Simulation summary

With DFT (PBEsol), we obtain for Ca3SiS (space group P3m1) a calculated lowest direct bandgap of 0.744 eV.